## one Ar atom on free-standing graphene with a divacancy, at the transition state for passing through
r²SCAN+rVV10 results
remark: bonds of the sheet break open; the top is a crossing of two spin states, not a saddle; the spin crossing may be too high
distortion energy of the sheet: 3.68 eV
total magnetic moment: 2 μ_B

## bare monoclinic HfO2(001), C atom (in C6H16NSi; bonded to H, N and 2 C; one of 2 alike) of reacted SiH3(NiPr2) (split into C6H16NSi (on Hf and O) and H (on Hf)), coverage 0.95 per nm²
r²SCAN on r²SCAN+rVV10 geometries results
remark: the surface is metastable, as it has a lower form; other products may be lower
Bader effective charge of carbon in the ground state: 0.45 e
QTAIM charge of C in the presence of the core hole, including the hole's charge: -0.72 e
Bader electrons gained by the adsorbate upon core-hole creation (overestimates the charge transfer): 0.10
spread of initial-state C 1s binding-energy shifts over like sites (maximum minus minimum): 0.06 eV